First-principles data

- rutile GeO2 [P42/mnm], Ga on Ge's site next to Si on Ge's site: r2SCAN lowest energy found relative to the nearest pair (charge -1, 4.41 Å apart) 0.04 eV
- Ag3NbSe2S2 [Cmm2], F on Se's site: r2SCAN+rVV10 with HSE06 band edges zero phonon line (hole capture at charge 0) 1.22 eV, relaxation energy (hole capture at charge 0) 0.44 eV, mean phonon energy (hole capture at charge 0) 28 meV, lower bound on the Huang Rhys factor (hole capture at charge 0) 16.0, classical barrier to nonradiative capture (hole capture at charge 0) 0.34 eV, emission peak if radiative (hole capture at charge 0) 0.77 eV
- (001)-oriented Hf3Ba4O10 surface [I4/mmm, no. 139], O termination above Ba, from the bulk band edges: r2SCAN ionization energy 4.02 eV
- ZnAlPSe [R3m], N on Se's site, in the growth that favours it most: r2SCAN with HSE06 band edges formation energy with Fermi level in mid gap 2.06 eV